Computed values

Hf$_{4}$Mo$_{4}$C$_{7}$N [P6$_{3}$mc]; r2SCAN meta-GGA; V/N 11 Å³ per atom
Ti2GeO6 [Pnnm]; HSE06 hybrid DFT; V/N 10 Å³ per atom
Sr3InNb8O16 [P21/m]; r2SCAN meta-GGA; V/N 14 Å³ per atom
Ir$_{2}$HfIn [I4/mmm]; r2SCAN meta-GGA; V/N 17 Å³ per atom
NaSr$_{6}$O$_{6}$F [R$\bar{3}$]; r2SCAN meta-GGA; V/N 17 Å³ per atom
LiCo34BO36 [Pm]; r2SCAN+U; V/N 12 Å³ per atom
La$_{4}$Sc$_{4}$PSe$_{10}$Br [P1]; r2SCAN meta-GGA; V/N 26 Å³ per atom
W$_{2}$O$_{4}$(P$_{2}$O$_{7}$) [Pnma]; r2SCAN+rVV10; V/N 14 Å³ per atom
Li$_{11}$ScZr$_{4}$Nb$_{4}$Te$_{8}$O$_{48}$ [P1]; r2SCANh; V/N 11 Å³ per atom
thorium pyrophosphate [P2$_{1}$]; r2SCAN meta-GGA; V/N 17 Å³ per atom
Gd$_{12}$Al$_{16}$Hf$_{3}$O$_{48}$ [R$\bar{3}$]; r2SCAN meta-GGA; V/N 12 Å³ per atom
BaSrZnGaPO$_{3}$ [P4/nmm]; HSE06+D3; V/N 15 Å³ per atom